Within r2SCAN+SOC, Y substituting for Hf (6-fold site) in Hf3Co4Ge2Si2 (space group C2/m) (1 in 9) (remark: doubtful: it includes the strain energy of another functional's geometry) is found to have a substitution energy of -0.14 eV.
As substituting for O in La2OS2 (space group Ibam, orthorhombic) (1-in-6 replacement) was studied in DFT (LDA) (remark: doubtful: it includes the strain energy of another functional's geometry), where its substitution energy equals 7.09 eV.
Se substituting for Sb (site 6 of 6) in InAl5Sb6 (space group Pm) (1 in 12) was studied in DFT (PBEsol), where its substitution energy equals -0.03 eV.
Within r2SCAN+rVV10, Ni substituting for Pd (site 1 of 3) in Pd3CuSe6 (space group R3, rhombohedral) (1-in-12 replacement) is found to have a substitution energy of 0.03 eV.